DFT results

Crystal; Symmetry; Case; Method; Remark; Surface energy per unit area [J/m^2]
tetragonal AgCuAl₂Te₄(100) surface; I4̄2m; 12.1 Å thick layer; N12; doubtful: it includes the strain energy of another functional's geometry; 0.65